DFT results

We ran GAM on Ru$_4$Au$_5$ (I4/mmm) and found that its formation energy is 0.39 eV per atom. When Au3Sn4 (C2/m) is calculated with PET-OMAD-S (machine-learned potential), the G$_{VRH}$ is 14.38 GPa, the Young's modulus E in the Hill approximation is 40.69 GPa, the VRH Poisson's ratio is 0.414, the longitudinal sound velocity v$_l$ (polycrystalline) is 3.022 km/s, the transverse elastic wave velocity in the polycrystal is 1.155 km/s and the θ$_D$^el is 136.3 K.